DFT results

AlCuAgNi (Pmmm, #47), biaxial ε_∥ = +2%, (001) plane
functional: PBEsol
cell volume per atom: 13.2 Å3/atom

hcp Ta
functional: optB88-vdW
remark: doubtful
average band velocity magnitude at E_F: 4.557 10⁵ m/s